* CsSr2I5 [Cmcm]: HSE formation enthalpy -1.9 eV atom⁻¹
* Ti3ReO8 [P2/m]: r²SCAN computed E_gap 0.4 eV
* LuS [P-6m2]: G0W0 from r2SCAN excited-electron lifetime at 2 eV from one-shot GW 7.5 fs, electron inelastic mean free path λ at 2 eV in the G0W0 approximation 3.4 nm, electron inelastic mean free path λ at 5 eV in the G0W0 approximation 0.9 nm, inelastic lifetime τ of 2 eV holes in the G0W0 approximation 0.8 fs, G0W0 hole inelastic mean free path at 2 eV 0.4 nm
* brannerite-type MnV2O6 [C2/m]: r2SCAN+U (remark: the magnetic order is undecided) magnetic moment 0.6 μ_B/atom
* BiTeSe3 [P2_1/m]: r2SCAN+rVV10 V/N 31 Å³ per atom
* SnNbO4 [Cm]: r2SCAN+rVV10 computed Kane energy E_P of the lowest direct interband transition 0.08 eV
* CsLaCd2Te2S2 [R-3m]: r2SCAN+rVV10 bulk elastic modulus 39 GPa
* SrCu2O3 [Cmmm]: r2SCAN+U with independent particles and r2SCAN+U's gap, where absorption reaches 1 per μm (remark: by direct transitions alone, 0.44 eV above the indirect gap) E(α = 1 μm⁻¹) 1.97 eV
* Rh2Si [Fm-3m]: r²SCAN bulk elastic modulus 226 GPa
* pyrite-type ZnS2 (100) surface: r²SCAN surface energy σ 0.3 J m-2
* Li3CrF6 [Pna21]: HSE V/N 10 Å³ per atom
* DyLuO2S [P3m1]: r²SCAN formation enthalpy -3.5 eV atom⁻¹
* Ag2AuTaTe4 [P-42m], temperature: 300: derived from AMSET without the carriers' screening of phonons (r2SCAN's bands fitted to HSE06's, with spin-orbit coupling), and from the phonons' Boltzmann equation (r2SCAN+rVV10) maximum p-type thermoelectric figure of merit at 600 K (κ_L scaled from 300 K) 0.73
* LiTaIr2 [Fm-3m]: HSE computed E_gap 0.0 eV
* PaSn2Ge [P4/mmm]: r²SCAN V/N 23 Å³ per atom
* cubic AlP, carriers: holes: PBEsol, with the gap widened to HSE06's electronic dielectric constant with a scissor shift to the HSE06 band gap 7.3, static permittivity ε_s (HSE06-corrected band gap) 9.5
* BiInS2 [P6_3/mmc]: r2SCAN+rVV10 shear modulus 20 GPa, modulus of elasticity in tension 54 GPa
* wurtzite HgSe [P63mc], no spin: HSE06+D3 formation enthalpy -0.3 eV atom⁻¹; vs measured: HgSe (F-43m): formation enthalpy = -43.3 kJ/mol
* Pb3BiNiNb3O13 [Cc]: r²SCAN V/N 14 Å³ per atom
* LiMnO4 [Cmcm]: r²SCAN bulk elastic modulus 32 GPa
* MgNiP2O7 [C2]: r2SCAN+U formation enthalpy -2.5 eV atom⁻¹
* K8BaMg16Ga6F48 (100) surface [Fm-3m]: r²SCAN surface energy σ 0.5 J m-2
* Sc3As2S [Immm]: r2SCAN+rVV10 calculated density 4.52 g/cm^3, ΔE vs. competing phases -5 meV/atom, cohesive energy E_c 5.46 eV atom⁻¹, total density of states (TDOS) at E_F 0.28 per eV per atom
* CaTi2O2N2 [R-3m]: rev-vdW-DF2 V/N 12 Å³ per atom